Simulation summary

When the reaction Ga (second layer) + Ge (top layer) → Ga (top layer) + Ge (second layer) (direct exchange between the top two layers; the two bonded atoms swap places directly, with no adatom or vacancy to help) on clean Ge(001)-2×1 (2.56 nm² cell) is calculated with rev-vdW-DF2//r2SCAN+rVV10 (remark: not checked against measurements), the reaction energy is -0.28 eV and the reaction energy into the product at the optimal site identified is -0.36 eV. When the reaction CH2CHC* → CHCHC* + H* on Si-terminated PtSi(011) (axes b < a < c) is calculated with r2SCAN+rVV10//rev-vdW-DF2 (remark: not checked against measurements), the reaction energy with each species adsorbed separately is 0.53 eV. When the reaction As (adatom) + Si (top layer) → As (top layer) + Si (adatom) (an adatom's exchange into the top layer) on biaxially strained (−1.5%) clean Si(001)-(2×1) (slab model with a 2.29 nm² lateral cell) is calculated with r2SCAN+rVV10 (remark: not checked against measurements), the reaction energy is 0.06 eV and the reaction energy into the product at the optimal site identified is -0.41 eV. When the reaction Rh(cyclo[C(CHCH3)CHCHCHCH])(cod)* → Rh(cod)* + cyclo[C(CHCH3)CHCHCHCH]* on Rh(111) (cod: 1,5-cyclooctadiene) is calculated with RPBE//rev-vdW-DF2 (remark: this method puts whole depositions too far uphill), the reaction energy with each species adsorbed separately is -1.11 eV. We ran r2SCAN+rVV10 on the etch step (*N)SiF3 + H2O(g) → *NH + SiF3(OH)(g) (H2O breaking the last Si-N back bond; once the site has reacted with 2 HF; the site also has a dative bond to *NH2) on NH2/NH-terminated a-Si3N4 (4.3 NH2 nm⁻², 4.3 NH nm⁻²) (Si site with initial bond lengths Si–F 1.61, 1.61 and 1.63 Å, Si–N 1.73 and 2.15 Å, cleavage of the 1.73 Å bond, 1.16 nm² surface cell) (remark: not checked against measurements; its edge-sharing tetrahedra may be unusually reactive; one patch of a glass that a learned potential made; one site of one small amorphous model; the surface is metastable, as it has a lower form) and found that its relative energy of the separated products (separated reactants = 0) is -0.15 eV, its relative energy of the adsorbed product state (separated reactants = 0) is -0.82 eV and its desorption energy of the gas-phase product is 0.68 eV. When the reaction Al(N(CH3)2)3I* → Al(N(CH3)2)3* + I* on Al-terminated γ-TiAl(110) is calculated with rev-vdW-DF2 (remark: this method puts whole depositions too far uphill), the reaction energy with each species adsorbed separately is -0.16 eV. When the etch step (*O)3SiF + HF(g) + HF(g) → (*O)2SiF2 + *OH + HF(g) (HF breaking the Si-O back bond, with a second HF as the proton's relay) on amorphous SiO2 with a free OH density of 1.4 nm⁻² (site: Si, initial bonds: F 1.58 Å, O 1.62 Å, O 1.64 Å, O 1.66 Å, bond broken: 1.66 Å, cell area: 1.45 nm²) is calculated with rev-vdW-DF2//r2SCAN+rVV10 (remark: not checked against measurements; one patch of a glass that a learned potential made; one site of one small amorphous model; the surface is metastable, as it has a lower form), the relative energy of the separated products (separated reactants = 0) is -1.62 eV, the reaction energy E_rxn (separated reactants to separated products, best of the sites sampled) is -1.69 eV, the relative energy of the adsorbed product state (separated reactants = 0) is -1.89 eV and the desorption energy of the gas-phase product is 0.27 eV. We ran r2SCAN+rVV10//rev-vdW-DF2 on the decomposition of adsorbed SiCl3N(C(CH3)(NCH3))(CH3) to adsorbed N,N'-dimethylacetamidinate and adsorbed SiCl3 over Si-terminated CoSi2(111) (Me-amd: N,N'-dimethylacetamidinate) (remark: not checked against measurements; a lower, chelated state may have been missed) and found that its reaction energy with each species adsorbed separately is -1.44 eV. When the etch step (*Si)GeH(OH)2 → *SiH + Ge(OH)2(g) (Ge(OH)2 leaving) on Si(111) terminated with one H per outermost Si atom (periodic surface cell, 1.15 nm² in area) is calculated with rev-vdW-DF2//r2SCAN+rVV10 (remark: r2SCAN+rVV10 missed its lab check on desorption), the reaction energy with the separated products as the final state is 0.46 eV and the product desorption energy is 0.18 eV. We ran r2SCAN+rVV10//rev-vdW-DF2 on the splitting of surface-bound SiCl3OC(CH3)(CHC(CH3)(O)) into surface-bound SiCl2OC(CH3)(CHC(CH3)(O)) and one Cl adatom on the CsCl-type RuSi(110) slab terminated by Ru and Si (remark: not checked against measurements; a lower, chelated state may have been missed) and found that its reaction energy with each species adsorbed separately is -1.00 eV. We ran r2SCAN+rVV10 on the reaction Ta-O + NH3 → Ta-NH2 + H-O of one molecule with one Ta-O bond in Ta2O5 with an amorphous structure (lowest among the bonds of this kind examined) (remark: this method missed its lab check on reaction energies; a learned potential made the glass; the search is unsure in glasses with a metal; the attacked bond doesn't fully break) and found that its reaction energy relative to the gas-phase molecule and the pristine glass (negative = exothermic) is -0.66 eV. We ran r2SCAN+rVV10 on the reaction Mo(cht)(CO)3 → Mo(cht)(CO)2* + CO* (Mo(cht)(CO)3 = tricarbonyl(cycloheptatriene)molybdenum) at a full inhibitor layer of butanethiol (bound by BuSH → C4H9S* + ½ H2; 5.9 per nm²), less one molecule per cell, on Mo(110) (clean surface) (1.54 nm² of surface per supercell) (remark: not checked against measurements; a spectator ligand has slipped on or left its metal; other bonds change too; the inhibitors move aside, over an unknown barrier) and found that its reaction energy with the products still adsorbed, referenced to the separated reactants is -0.56 eV. When the reaction O-Hf(NMe2)3* → O-Hf(NMe2)(NMeCH2)* + HNMe2 (hydrogen transfer between ligands; following O-H* + Hf(NMe2)4 → O-Hf(NMe2)3* + HNMe2; the grafted Hf is bonded to two O of the surface) on hydroxylated m-HfO2(-111) (2.3 terminal OH nm⁻², 2.3 bridging OH nm⁻²) (slab model with a 1.31 nm² lateral cell) is calculated with rev-vdW-DF2//r2SCAN+rVV10 (remark: not checked against measurements), the energy change of reaction, final state = separated products is 2.23 eV, the surface reaction energy excluding product desorption is 1.05 eV and the desorption energy of the gaseous product is 1.18 eV. When the reaction RuOF4* + Zn* → RuOF3* + ZnF* on the Ru(0001) surface is calculated with r2SCAN+rVV10//rev-vdW-DF2 (remark: this method puts whole depositions too far uphill), the reaction energy with each species adsorbed separately is -0.54 eV. When the reaction RuO4 → RuO3* + O* at a full inhibitor layer of isopropanol (bound by iPrOH → C3H7O* + ½ H2; 5.0 per nm²), less one molecule per cell, on clean TiN(100) surface (1.78 nm² of surface per supercell) is calculated with rev-vdW-DF2//r2SCAN+rVV10 (remark: not checked against measurements; its electronic state is in doubt; other bonds change too), the reaction energy with the products still adsorbed, referenced to the separated reactants is -6.89 eV. We ran r2SCAN+rVV10//rev-vdW-DF2 on the elementary step Mo(NH)F5* → Mo(NH)F4* + F* on β-Mo2N(001) (Mo/N termination) (remark: this method puts whole depositions too far uphill; may include the slab's own magnetism) and found that its reaction energy with each species adsorbed separately is -2.16 eV. When Al–F bond scission on Al-terminated Al3Ti(110) (*Al(CH3CH(CH2)CH3)F2 → *Al(CH3CH(CH2)CH3)F + *F) is calculated with RPBE//rev-vdW-DF2 (remark: this method puts whole depositions too far uphill), the reaction energy with each species adsorbed separately is 0.40 eV. We ran r2SCAN+rVV10 on the reaction O-[C5H13O2Si]* + Hf(NMe2)4 → O-Hf(NMe2)3* + [C5H13O2Si]NMe2 (Hf(NMe2)4 = tetrakis(dimethylamido)hafnium) at a full inhibitor layer of trimethoxy(propyl)silane (bound by Si(nPr)(OMe)3 + H* → SiC5H13O2* + CH4O; 2.0 per nm²) on W native oxide, modeled as a-WO3 with 4.1 OH/nm² (1.46 nm² of surface per supercell) (remark: not checked against measurements; one patch of a glass that a learned potential made) and found that its overall energy change of reaction from isolated reactants to isolated products is -0.30 eV. When the dissociation of adsorbed SiHN(CH3)2 into adsorbed N(CH3)2 and SiH on the Si-terminated NbSi2(10-12) surface is calculated with RPBE//rev-vdW-DF2 (remark: not checked against measurements), the reaction energy with each species adsorbed separately is -0.39 eV. When SiH2Cl* → SiH2* + Cl* on Co/Si-terminated CoSi(100) is calculated with optB88-vdW//rev-vdW-DF2 (remark: not checked against measurements), the reaction energy with each species adsorbed separately is 0.16 eV. When breakdown of CH3N(C)CH2CO already adsorbed on nickel (111) into CH3N(C)CH2* and CO* is calculated with RPBE//rev-vdW-DF2 (remark: not checked against measurements), the reaction energy with each species adsorbed separately is -0.41 eV. We ran RPBE//r2SCAN+rVV10 on the reaction Ta(NtBu)(NMe2)3 → C10H26N4Ta* + H* (by C-H scission; Ta(NtBu)(NMe2)3 = (tert-butylimido)tris(dimethylamido)tantalum) on W(110) (clean surface) (1.13 nm² of surface per supercell) (remark: not checked against measurements) and found that its ΔE_rxn (separated reactants → adsorbed products, surface annealed) is -1.34 eV. We ran rev-vdW-DF2//r2SCAN+rVV10 on the etch step *PtF5 + *F → PtF6(g) (the Pt is an adatom, and takes F from the terrace) on Pt(111) with 0.9 F/nm² on the terrace (periodic surface cell, 1.07 nm² in area) (remark: not checked against measurements; its electronic state is in doubt; other bonds change too; the open-shell product is less sure) and found that its reaction energy with the separated products as the final state is 3.20 eV, its product desorption energy is 3.09 eV and its desorption energy of the gaseous product from its lowest adsorbed form found is 3.08 eV. When the reaction IrF6* + Zn* → IrF5* + ZnF* on the Ir(111) surface is calculated with rev-vdW-DF2 (remark: this method puts whole depositions too far uphill), the reaction energy with each species adsorbed separately is -1.47 eV.